Computed values

Within HSE06, interstitial O near the interface of SiO2 on 4H-SiC(1-100) (1.8 Å into the 4H-SiC from interface 2, bonded to 1 C + 1 Si at charge +2, bonded to 3 Si at charge -2) (remark: one site in one model; one charge is only metastable; this method missed its lab check) is found to have an E_opt(+2 → +1) above E_V of 4H-SiC of 0.33 eV, a lattice relaxation energy following the vertical +2 → +1 transition of 0.80 eV and a configuration-coordinate difference ΔQ between the +2 and +1 charge states of 1.5 amu^½ Å.
a near-interface carbon interstitial in Al2O3/4H-SiC(0001) (1.7 Å into the 4H-SiC from interface 2, the C face, (000-1), of 4H-SiC against Al2O3, bonded to 2 C at charge +2, bonded to 2 C + 1 Si at charge -2) was studied in HSE06 (remark: one site in one model; includes a wider rearrangement of the stack; the defect moves or rebonds away from this site; not converged with the cell's size; this method missed its lab check), where its E_opt(-1 → -2) above E_V of 4H-SiC equals 3.34 eV, its lattice relaxation energy following the vertical -1 → -2 transition equals 0.67 eV, its E_opt(-2 → -1) above E_V of 4H-SiC equals 1.48 eV, its lattice relaxation energy following the vertical -2 → -1 transition equals 1.19 eV and its configuration-coordinate difference ΔQ between the -1 and -2 charge states equals 2.4 amu^½ Å.